Simulation summary

compound  symmetry  case  theory  remark  energy relative to the P63mc (form 1) structure [meV/atom]
2H-SiC  -  initial structure: wurtzite  PET-MAD-S 1.6 (machine-learned potential)  -  7.93
sphalerite (ZnS)  -  -  PET-OMat-S (machine-learned potential)  -  -0.23
rock-salt ZnTe  Fm-3m  -  RPBE  doubtful: it includes the strain energy of another functional's geometry  332.6
HgS  No. 194  -  MACE-MPA-0 (machine-learned potential)  -  254.7